{"formula": "C1 Hf2 Sb1", "sg": "#194", "xc": "r²SCAN", "remark": "without LO-TO splitting", "maximum zone-center phonon frequency (no LO-TO splitting) [cm^-1]": 558}
{"formula": "Ag1 Au1 Bi2 In2", "sg": "#22", "xc": "HSE", "remark": "doubtful: it relaxed to a cell whose proportions differ from the given one's by over 8%", "average volume per atom [Å³/atom]": 25.1}
{"formula": "I1 Mn1 O2 Sb1", "sg": "#11", "xc": "r2SCAN0", "remark": "not the ground state", "maximum spin magnetic moment on a single atom [μB]": 4.570}
{"formula": "GeO2 (germanium(IV) oxide)", "sg": "#72", "case": "under an applied pressure of 6 GPa", "lab value": "GeO2 (rutile, P42/mnm) at ambient pressure: highest zone-centre phonon 870 cm⁻¹ (B2g Raman)", "xc": "rVV10", "remark": "doubtful: it relaxed to a cell whose proportions differ from the given one's by over 8%; without LO-TO splitting", "maximum zone-center phonon frequency (no LO-TO splitting) [cm^-1]": 760}